Calculated properties

smithsonite (ZnCO3) (No. 167), (0001) in-plane biaxial strain of +1.5% by WC → average electron effective mass 0.68 m₀
antifluorite Na2Se, +2% (110) biaxial strain, out-of-plane dimension fixed by GLLB-SC → average electron effective mass 0.31 m₀
ordered In0.75Ga0.25Te0.5Se0.5 (No. 156) by r2SCAN+D3(BJ) → average electron effective mass 0.11 m₀
ordered Ga0.5Al1.5BAs3 (No. 8), (001) in-plane biaxial strain of -1.5% by LDA → average electron effective mass 0.22 m₀
half-Heusler TaFeSb, +3% strain along [110], no Poisson relaxation by GLLB-SC → average electron effective mass 0.39 m₀
TaSbO5 (No. 10) by PBEsol → average electron effective mass 0.42 m₀
MgInSe2I (No. 10) by PBEsol → average electron effective mass 0.14 m₀
ordered Sn0.2Si0.8C (No. 156), (0001) in-plane biaxial strain of -0.75% by vdW-DF-C09 → average electron effective mass 0.33 m₀